Computed values

Na2H6SeSO10 (P1), Hg substituting for Na (site 1 of 2), 1 in 4
functional: r2SCAN+rVV10
calculated largest eigenvalue gap in the neighborhood of the Fermi level: 2.264 eV
calculated E_gap (HOMO-LUMO): 0.557 eV

CoNi3Si8 (Pm-3m), aluminum incorporated on the silicon sublattice (Al_Si), x_Al = 12.5%
functional: SCAN
remark: doubtful
average DOS within approximately ±0.4 eV of the Fermi level: 0.208 states/eV per atom